{"compound": "MnMg₅Sb₄", "space_group": "No. 156", "method": "r2SCAN+rVV10", "Mg c-axis RMS displacement at 298 K [Å]": 0.134, "rms displacement of Mg perpendicular to c at 298 K [Å]": 0.145, "Mn c-axis RMS displacement at 298 K [Å]": 0.127, "rms displacement of Mn perpendicular to c at 298 K [Å]": 0.134, "Sb c-axis RMS displacement at 298 K [Å]": 0.109, "rms displacement of Sb perpendicular to c at 298 K [Å]": 0.127}
{"compound": "NbCaF₇", "space_group": "No. 11", "method": "r2SCAN", "Ca a-axis RMS displacement at 298 K [Å]": 0.112, "b-axis RMS displacement of Ca at 298 K [Å]": 0.113, "Ca c-axis RMS displacement at 298 K [Å]": 0.099, "Nb a-axis RMS displacement at 298 K [Å]": 0.081, "b-axis RMS displacement of Nb at 298 K [Å]": 0.092, "Nb c-axis RMS displacement at 298 K [Å]": 0.081}
{"compound": "potassium calcium carbonate fluoride", "space_group": "No. 187", "method": "r2SCAN", "O c-axis RMS displacement at 298 K [Å]": 0.157, "rms displacement of O perpendicular to c at 298 K [Å]": 0.098, "F c-axis RMS displacement at 298 K [Å]": 0.085, "rms displacement of F perpendicular to c at 298 K [Å]": 0.173}
{"compound": "BaCaFeN2", "space_group": "C2/m", "method": "r2SCAN", "Fe a-axis RMS displacement at 298 K [Å]": 0.078, "b-axis RMS displacement of Fe at 298 K [Å]": 0.094, "Fe c-axis RMS displacement at 298 K [Å]": 0.093, "N a-axis RMS displacement at 298 K [Å]": 0.090, "b-axis RMS displacement of N at 298 K [Å]": 0.109, "N c-axis RMS displacement at 298 K [Å]": 0.102}